Formula & Case & Functional & Remark & min. d(O–In), adsorbate O to surface In [angstrom] & min. d(Al–O), adsorbate Al to surface O [angstrom] & Largest Δr(Al–O) upon adsorption [angstrom] & Largest Δr(Al–C) upon adsorption [angstrom] & Largest Δr(C–O) upon adsorption [angstrom] \\
\hline
AlMe2(OiPr) adsorbed on fluorinated bixbyite In2O3(111), with 3.4 bridging F per nm² & intact molecule, surface coverage 0.56 nm^-2 & r2SCAN+rVV10 & at best metastable, as a reacted form is lower in r2SCAN+rVV10 & 2.15 & 1.86 & 0.134 & 0.023 & 0.018 \\